Calculated properties

Crystal & Space group & Case & Method & Remark & Result \\
\hline
α-quartz germanium oxide & P3$_1$21, trigonal & N dopant on an O site complexed with an Al dopant on a Ge site (N$_\text{O}$–Al$_\text{Ge}$), Q = 0, S = 1, ~C1 & PBEsol on HSE06 geometries & such values missed their lab check; not corrected for spin contamination; values under 150 MHz may be the supercell's & spin-spin contribution to the zero-field splitting D 42649 MHz; magnitude of the zero-field splitting parameter E (spin-spin contribution only) 125 MHz \\
hydroxylated anatase TiO$_2$(001) slab with 4.7 terminally bound OH per nm² of surface & - & Zr atom (bonded to 4 Cl, and to 3 O of the surface) of intact adsorbed ZrCl4, adsorbed at a surface density of 0.78 × 10¹⁴ per cm² & HSE06 ΔSCF on r²SCAN+rVV10 geometries & not checked against measurements; the real surface's full reconstruction is left out; less sure for a transition metal in a compound & ΔBE(Zr 3d5/2) vs. gas-phase ZrCl$_4$ (reference Zr bonded to 4 Cl) -1.41 eV \\
SiH(NMe2)3 adsorbed on bare TiN(111), ending in Ti & - & coverage 1.08 per nm², intact & r²SCAN+rVV10 & the slab's magnetism is unchecked; the slab's magnetism is probably much exaggerated; at best metastable, as a reacted form is lower in r2SCAN+rVV10 & net charge of the adsorbed species by Bader partitioning -1.36 e; adsorption-induced work function change -1.56 eV; size of the Hirshfeld-partitioned spin moment on the adsorbed species 0.68 μ_B \\
gaseous CuCl(PMe3) & - & name: chloro(trimethylphosphine)copper & binary-encounter-Bethe (BEB) theory on G0W0 levels//ωB97X-D3(BJ) & not checked against measurements & electron collisional ionisation rate coefficient in a Maxwellian plasma with kT_e = 2 eV 5.9e-16 m³/s; electron collisional ionisation rate coefficient in a Maxwellian plasma with kT_e = 3 eV 4.3e-15 m³/s; electron collisional ionisation rate coefficient in a Maxwellian plasma with kT_e = 5 eV 2.6e-14 m³/s; electron collisional ionisation rate coefficient in a Maxwellian plasma with kT_e = 10 eV 1.3e-13 m³/s \\
aqueous oxidation of the Si-H bond of Si(OSiH3)(SiH3)2-H (a cluster model of silicon's native oxide) by peracetic acid with HF & - & multi-step oxidation pathway, 3 extra explicit waters, 1 mol L⁻¹ pre-associated etchant & ωB97M-V/C-PCM//B3LYP-D4 & this method missed its lab check; the change with temperature is unreliable & log10 of the Eyring rate constant per bond (s⁻¹) at 80 °C and 1 M preassociated etchant -6.7 \\
α-quartz silicon dioxide & P3$_2$21, trigonal & Ga dopant on a Si site complexed with a C dopant on an O site (Ga$_\text{Si}$–C$_\text{O}$), lowest-energy structure taken separately for each charge & DD-r²SCAN & the supercell may bias an open shell's anisotropy; not checked against measurements & gradient of formation energy against tensile biaxial strain, (001) plane, charge -1, p-type limit (E$_F$ at VBM) -99 meV/%; dE_f/dε for uniaxial stress ∥ [100] (ε > 0 in tension, q = -1, E$_F$ = E$_{VBM}$, min. over orientations) -86 meV/%; formation energy change per unit tensile strain under [100] uniaxial stress, highest value over orientations, q = -1, E$_F$ at the valence band maximum -4 meV/% \\
rhenium (Re) & P6$_3$/mmc, hexagonal & freestanding 2.23 nm (0001) film, thickness of 10 atomic planes & r2SCAN meta-GGA & - & optimized spacing between layers 1 and 2, counted from the top surface 2.083 angstrom; optimized spacing between layers 2 and 3, counted from the top surface 2.324 angstrom; optimized spacing between layers 3 and 4, counted from the top surface 2.156 angstrom \\
product complex of the gas-phase abstraction Ir(EtCp)(CO)2 + O → Ir(cyclo[C(CHCH3)CHCHCHCH])(CO)2 + OH & - & triplet multiplicity & ωB97X-D3(BJ) & - & ΔS(298 K, 1 bar) relative to separated reactants -103.5 J/(mol K); length of the additional Ir-O bond between the two reactants 2.26 angstrom; Mayer bond index of the additional Ir–O bond joining the two reactants 0.56; Hirshfeld fragment charge (first reactant) 0.43 e; excess of spin-up over spin-down electrons on the first reactant's atoms 1.68 \\
initially bare Rh(100), after adsorbing 10.5 N per nm² & - & reaction 1/2 N2(g) → N(surface), 1.15 nm² cell & RPBE//r²SCAN+rVV10 & r2SCAN+rVV10 missed its lab check; a rebuilt layer, which a real surface needn't reach; r2SCAN+rVV10's magnetism here may be an artefact & average ΔE of reaction over the coverage range from zero to the present coverage 0.34 eV; ΔE$_r$ averaged over the coverage interval starting at 7.0 nm⁻² and ending at this coverage 1.18 eV \\
Cl at the Σ11 (113)[1-10] symmetric tilt grain boundary in fcc Au & - & substituting for Au 1.4 Å from the boundary plane, one solute atom per 0.71 nm² & r2SCAN meta-GGA & this method missed its lab check & segregation energy relative to a substitutional site in bulk Au (negative = favorable segregation) -0.36 eV \\
4H-carborundum & - & B dopant on a Si site complexed with an Al dopant on a Si site (B$_\text{Si}$–Al$_\text{Si}$), 4H polytype, charge -1, spin 1/2, on the hexagonal site of Si and the quasi-cubic site of Si, about Cs symmetry, nucleus: C with 1 B at 1.60 Å, 2 Si at 1.86 to 1.87 Å and 1 Al at 2.02 Å, 3.19 Å from the atom with the most spin & HSE06 hybrid DFT & - & A(¹³C) principal value (smallest in magnitude) 8.34 MHz; intermediate-magnitude principal value of the ¹³C hyperfine tensor 9.13 MHz; ¹³C hyperfine tensor eigenvalue with the largest absolute value 26.4 MHz; core spin-polarisation contribution to the ¹³C Fermi contact term -6.49 MHz \\
Cu(111) (clean) & - & band of the C-O stretch of CO bonded to three Cu (one mode per cell) at the reacting site after the step Mo(CO)6 → Mo(CO)5* + CO*, slab model with a cell area of 0.9 nm² & r²SCAN+rVV10 & such values missed their lab check in r2SCAN+rVV10; the product may have lower forms & ω$_{harm}$ 1886 cm⁻¹ \\
neutral Hf–O bond hydrolysis in Hf(OH)$_3$–OHf(OH)$_3$ (HfO$_2$ cluster model) in water & - & hydrolysis in pure H₂O, 6 explicit waters in addition to the reactants & B3LYP-D4/C-PCM & this method missed its lab check; the metal has fewer neighbors than in many solids, so may react far more easily than its film; the metal may hold too few waters; ωB97M-V's barriers on metals are below measured ones; forms with a further bridge, which can be much lower, were left out & increase in Gibbs energy at 25 °C across the pair of points setting the barrier in ωB97M-V 55.6 kJ/mol \\
(111)-oriented Si surface capped with H atoms & - & reaction Si3H8(g) + H* → Si2H5* + SiH4(g) (exchange with a surface group; the molecule's Si atom gives one of its own H atoms to the leaving group, and takes the surface's) at a surface Si atom, computational cell spanning 1.15 nm^2 & transition-state theory on r²SCAN+rVV10 & not checked against measurements & common logarithm of the reaction rate in s⁻¹ per open site under 1 Torr of reactant gas at 400 °C -9.9; common logarithm of the reaction rate in s⁻¹ per open site under 1 Torr of reactant gas at 600 °C -7.2; common logarithm of the reaction rate in s⁻¹ per open site under 1 Torr of reactant gas at 800 °C -5.5; common logarithm of the reaction rate in s⁻¹ per open site under 1 Torr of reactant gas at 1000 °C -4.3; log10 of the rate constant (s⁻¹) for reaction from the adsorbed state at 400 °C -0.7; log10 of the rate constant (s⁻¹) for reaction from the adsorbed state at 600 °C 2.2 \\
the reactant complex of the gas-phase protolysis YCl3 + H2O2 → Y(OOH)Cl2 + HCl & - & singlet & ωB97X-D3(BJ) & - & ΔS(298 K, 1 bar) relative to separated reactants -140.2 J/(mol K); Hirshfeld fragment charge (first reactant) -0.32 e \\
amorphous InGaZnO_x (In/Ga/Zn molar ratio 3/1/2) & - & Ga atom (bonded to 5 O; 2.95 Å from the defect) at interstitial H (charge +1; as a hydroxyl; nearest metals Zn at 2.5 Å, In at 2.5 Å, In at 2.8 Å, In at 2.9 Å and Ga at 2.9 Å) & r2SCAN meta-GGA & such values missed their lab check; a learned potential made the glass & nuclear quadrupole coupling constant C_Q of ⁷¹Ga -8.0 MHz; electric-field-gradient (EFG) asymmetry η 0.64 \\